CdBr2, two-dimensional structure
functional: r²SCAN
CBM effective mass: 0.48 mₑ

Ta2Al3C4 [P63/mmc, No. 194], +1% isotropic strain within the (11-20) plane
functional: r²SCAN
a: 3.302 Å
lattice parameter c: 21.71 Å
calculated density: 8.018 g/cm^3
average nearest-neighbor distance: 2.055 Å
shortest Ta–neighbor distance in the first coordination shell: 2.209 Å
first-shell Ta bond distance (max.): 2.479 Å